{"formula": "Mg2SiO4", "sg": "Fddd", "case": "(010) surface, 11.6 Å film", "xc": "r2SCAN+D3(BJ)", "EA [eV]": 3.1}
{"formula": "beta-InSe", "case": "Re dopant on a Se site, Re doping level: 6.25%", "xc": "rVV10", "total magnetization of the cell [μB]": 3, "highest spin magnetic moment among all atomic sites [μB]": 2.094}
{"formula": "SnGe₄Si", "sg": "Cm, no. 8", "xc": "TASK", "computed energy band gap [eV]": 0.7}
{"formula": "Cd₃ZnSe₂Te₂", "sg": "Pmm2, no. 25", "xc": "BLYP+D3", "computed largest E_g near the Fermi energy [eV]": 0.490, "computed energy gap between occupied and unoccupied states [eV]": 0.490}
{"formula": "PtPd₂Ni₅", "sg": "Pmm2, no. 25", "case": "neutral Pd_{Ni} defect (site 5 of 5), 32-atom supercell", "xc": "DFT (r2SCAN)", "density of electronic states g(E) within roughly 0.4 eV on either side of the Fermi level [states/eV per atom]": 1.054, "spin polarisation in the vicinity of the Fermi level [%]": -68.90, "total magnetization of the cell [μB]": 20.33, "highest spin magnetic moment among all atomic sites [μB]": 0.940}
{"formula": "Nb₂Fe₃Co", "sg": "R3̄m, no. 166", "case": "Pd_{Co} defect, 1-in-4 replacement", "xc": "DFT (r2SCAN)", "energy of substitution [eV]": 0.5}
{"formula": "majindeite (Mg₂Mo₃O₈)", "xc": "mBEEF", "remark": "doubtful: a label or description may not fit the structure that was computed", "formation energy [eV/atom]": -2.4}
{"formula": "Ra₂Sn", "sg": "Fm3̄m, no. 225", "case": "(111)-oriented surface, 9.8 Å thick", "xc": "SCAN+rVV10", "ionization energy [eV]": 2.2}